First-principles data

the gas-phase dissociative ionization e⁻ + La(OEt)3 → La(OEt)2 + OEt⁺ (rearranged) + 2 e⁻ / r2SCAN-D4//ωB97X-D3(BJ) (remark: not checked against measurements) / 0 K thermochemical threshold energy: 10.77 eV
the gas-phase dissociative ionization e⁻ + Y(SMe)3 → Y(SMe)2⁺ + SMe + 2 e⁻ / CCSD(T)//ωB97X-D3(BJ) (remark: not checked against measurements) / 0 K thermochemical threshold energy: 9.70 eV
gas-phase dissociative electron attachment e⁻ + SbH2(NHtBu) → SbH2 + NHtBu⁻ / PBE0-D3(BJ)//ωB97X-D3(BJ) (remark: not checked against measurements) / 0 K thermochemical threshold energy: 1.64 eV
the gas-phase dissociative ionization e⁻ + TiH(iPr)3 → Ti(iPr)3 + H⁺ + 2 e⁻ / ωB97M-V//ωB97X-D3(BJ) (remark: not checked against measurements) / 0 K thermochemical threshold energy: 16.23 eV
gas-phase dissociative electron attachment e⁻ + Y(NH2)(NEtMe)2 → Y(NH2)(NEtMe) + NEtMe⁻ / PBE0-D3(BJ)//ωB97X-D3(BJ) (remark: not checked against measurements) / 0 K thermochemical threshold energy: 2.89 eV
gas-phase ion-pair formation e⁻ + IrCp(vtms) → IrCp⁻ + SiMe3(vinyl)⁺ + e⁻, vtms: vinyltrimethylsilane / r2SCAN-D4//ωB97X-D3(BJ) (remark: not checked against measurements) / 0 K thermochemical threshold energy: 11.03 eV
gas-phase dissociative electron attachment e⁻ + NbO(OH)(OiPr)2 → NbO(OH)(OiPr)⁻ + OiPr / PBE0-D3(BJ)//ωB97X-D3(BJ) (remark: not checked against measurements) / 0 K thermochemical threshold energy: 3.81 eV
electron-impact ionization of the gaseous tetrahydrofuran adduct of WOCl4 yielding the THF cation, neutral WOCl4 and 2 electrons, thf: tetrahydrofuran / ωB97M-V//ωB97X-D3(BJ) (remark: not checked against measurements) / 0 K thermochemical threshold energy: 10.15 eV
gas-phase dissociative ionization e⁻ + PMe2(NiPr2) → PMe(NiPr2)⁺ + CH3 + 2 e⁻ / PBE0-D3(BJ)//ωB97X-D3(BJ) (remark: not checked against measurements) / 0 K thermochemical threshold energy: 8.89 eV
the gas-phase dissociative ionization e⁻ + Cu(nacnac)(PF3) → Cu(PF3) + nacnac⁺ (rearranged) + 2 e⁻, nacnac: N,N'-dimethyl-2,4-pentanediiminato / PBE0-D3(BJ)//ωB97X-D3(BJ) (remark: not checked against measurements) / 0 K thermochemical threshold energy: 8.72 eV
the gas-phase ion-pair formation e⁻ + SeMePh → SeMe⁻ + Ph⁺ + e⁻ / PBE0-D3(BJ)//ωB97X-D3(BJ) (remark: not checked against measurements) / 0 K thermochemical threshold energy: 9.73 eV
gas-phase dissociative ionization e⁻ + Hf(CF3)(NMe2)3 → Hf(NMe2)3⁺ + CF3 + 2 e⁻ / ωB97M-V//ωB97X-D3(BJ) (remark: not checked against measurements) / 0 K thermochemical threshold energy: 9.14 eV
the gas-phase dissociative electron attachment e⁻ + CrO2(OH)(OiPr) → CrO(OH)(OiPr) + O⁻ / ωB97M-V//ωB97X-D3(BJ) (remark: not checked against measurements; the double hybrid and the other functionals disagree) / 0 K thermochemical threshold energy: 2.47 eV
gas-phase dissociative electron attachment e⁻ + SbMe2(tBu) → SbMe2⁻ + tBu / PBE0-D3(BJ)//ωB97X-D3(BJ) (remark: not checked against measurements) / 0 K thermochemical threshold energy: 1.25 eV
the gas-phase dissociative ionization e⁻ + ScCp2(SiH3) → ScCp(SiH3)⁺ + Cp + 2 e⁻ / ωB97M-V//ωB97X-D3(BJ) (remark: not checked against measurements) / 0 K thermochemical threshold energy: 10.48 eV
the gas-phase dissociative ionization e⁻ + MgCp(SiH3) → MgCp⁺ + SiH3 + 2 e⁻ / PBE0-D3(BJ)//ωB97X-D3(BJ) (remark: not checked against measurements) / 0 K thermochemical threshold energy: 9.17 eV